{"compound": "V5Ge", "space_group": "Cmmm", "method": "PBEsol", "volume per atom [A^3/atom]": 13.0}
{"compound": "ZrOTe", "space_group": "P4/nmm", "method": "r2SCAN", "volume per atom [A^3/atom]": 20.7}